Calculated properties

elementary step SiH(CH3)2* + * → SiHCH3* + CH3* on Ru(0001)
functional: harmonic transition-state theory on RPBE//rev-vdW-DF2
remark: a bond is so stretched that an adsorbate may be little more than its pieces
log10 of the reverse rate constant in s⁻¹ at 300 °C, per site at unit coverages: 5.3